Formula, Symmetry, Functional, Absorption of a small sphere in water (400 to 700 nm) [μm²/μm³], Absorption of a small sphere in water (700 to 1350 nm) [μm²/μm³]
SrAuZn2Al, No. 44, r2SCAN, 21, 4.3
CaYSc2S4, P2/m, r2SCAN, 44, 10